Simulation summary

Compound	Space group	Theory	Magnetic moment [Bohr magnetons per atom]
MoOsB4	P-6m2, #187	r2SCAN	0.00
CsLiYTe3	Cmcm, #63	optB86b-vdW	0.00